First-principles data

ωB97M-V//ωB97X-D3(BJ) run on reactant complex of the gas-phase ligand exchange Ru(MeCp)2 + Al(CH3)3 → Ru(MeCp)(CH3) + Al(MeCp)(CH3)2, singlet (remark: not checked against measurements) finished: enthalpy change from the free reactants at 298 K = -28.1 kJ/mol
PW6B95-D3(BJ)//ωB97X-D3(BJ) run on reactant complex of the gas-phase reaction Ru(dmbd)(CO)2 + Si(CH3)(OSiH3)3 → Ru(Si(OSiH3)3)(dmbd)(CH3)(CO)2, singlet; second reactant: a molecular model of a methyl; surface modeled: a low-k organosilicate; dmbd: 2,3-dimethylbutadiene (remark: not checked against measurements) finished: enthalpy change from the free reactants at 298 K = -119.7 kJ/mol
r2SCAN-D4//ωB97X-D3(BJ) run on product complex of the gas-phase protolysis Ir(acac)(CO)2 + CH3SH → Ir(CH3S)(CO)2 + Hacac, singlet; Hacac: acetylacetone (enol), acac: acetylacetonate (remark: not checked against measurements) finished: enthalpy change from the free reactants at 298 K = -12.3 kJ/mol
ωB97M-V//ωB97X-D3(BJ) run on product complex (PC) for the ligand exchange ReCl5(g) + AlH(CH3)2(g) → ReHCl4(g) + Al(CH3)2Cl(g), triplet (remark: not checked against measurements; strong spin-orbit coupling is left out) finished: enthalpy change from the free reactants at 298 K = -227.3 kJ/mol
PBE0-D3(BJ)//ωB97X-D3(BJ) (ωB97X-V for some structures) run on product complex (PC) for the ligand exchange MoHCl4(g) + AlH3(g) → MoH2Cl3(g) + AlH2Cl(g), doublet (remark: not checked against measurements) finished: enthalpy change from the free reactants at 298 K = -248.2 kJ/mol
r2SCAN-D4//ωB97X-D3(BJ) run on gas-phase adduct of Ru(CH2CHCH2)2 with H2O preceding oxidative addition to form RuH(CH2CHCH2)2(OH), singlet (remark: not checked against measurements) finished: enthalpy change from the free reactants at 298 K = -58.6 kJ/mol
ωB97M-V//ωB97X-D3(BJ) run on the reactant complex of the gas-phase oxidative addition Rh(C2H4)Cp + HF → RhH(C2H4)CpF, singlet (remark: not checked against measurements) finished: enthalpy change from the free reactants at 298 K = -27.9 kJ/mol
ωB97M-V//ωB97X-D3(BJ) run on gas-phase HfI4 + GeH2 → Hf(GeH2I)I3 insertion intermediate, singlet, with both the old and the new bonds, off the path (remark: not checked against measurements) finished: enthalpy change from the free reactants at 298 K = -132.9 kJ/mol
PBE0-D3(BJ)//ωB97X-D3(BJ) run on reactant complex (RC) for the ligand-exchange reaction SiH3F + BH3 → SiH4 + BH2F in the gas phase, singlet (remark: not checked against measurements) finished: enthalpy change from the free reactants at 298 K = -83.4 kJ/mol
ωB97M-V//ωB97X-D3(BJ) run on intermediate in the gas-phase exchange of ligands between PtF6 and BCl3 to give PtClF5 and BCl2F, triplet, whose only reacting bonds are the old Pt-F and the new B-F (remark: not checked against measurements; strong spin-orbit coupling is left out) finished: enthalpy change from the free reactants at 298 K = -107.4 kJ/mol
r2SCAN-D4//ωB97X-D3(BJ) run on product complex of the gas-phase protolysis Ru(dmpd)2 + CH3OH → Ru(CH3O)(dmpd) + Hdmpd, singlet; Hdmpd: 2,4-dimethyl-1,3-pentadiene, dmpd: 2,4-dimethylpentadienyl (remark: not checked against measurements) finished: enthalpy change from the free reactants at 298 K = 24.8 kJ/mol
PW6B95-D3(BJ)//ωB97X-D3(BJ) run on gas-phase adduct of RhH(CO)3 with CH3CH2I preceding oxidative addition to form RhH(C2H5)I(CO)3, singlet (remark: not checked against measurements) finished: enthalpy change from the free reactants at 298 K = -24.9 kJ/mol
r2SCAN-D4//ωB97X-D3(BJ) run on product complex of the gas-phase reaction Ta(N(CH3)2)5 + SiH3OH → Ta(N(CH3)2)4(OSiH3) + HN(CH3)2, singlet; second reactant: a molecular model of a lone silanol, in its smallest model; surface modeled: silica (remark: not checked against measurements) finished: enthalpy change from the free reactants at 298 K = -132.9 kJ/mol
r2SCAN-D4//ωB97X-D3(BJ) run on prereaction complex for gas-phase formation of Y(NH2NH)Cl2 and HCl from YCl3 and N2H4 by protonolysis, singlet (remark: not checked against measurements) finished: enthalpy change from the free reactants at 298 K = -153.6 kJ/mol
PW6B95-D3(BJ)//ωB97X-D3(BJ) run on complex formed between TiF4 and GeH3 prior to the gas-phase abstraction yielding TiF3 and GeH3F, doublet (remark: not checked against measurements) finished: enthalpy change from the free reactants at 298 K = -8.6 kJ/mol
PBE0-D3(BJ)//ωB97X-D3(BJ) run on product complex (PC) for the ligand exchange IrH3F3(g) + AlH3(g) → IrH4F2(g) + AlH2F(g), quartet (remark: not checked against measurements; a species has a lower, rearranged form; strong spin-orbit coupling is left out; a species is a high-lying quartet, not what would really form) finished: enthalpy change from the free reactants at 298 K = -441.2 kJ/mol